First-principles data

mBJ run on Na3LaO3 in Pm-3m finished: calculated Eg (mBJ) = 4.81 eV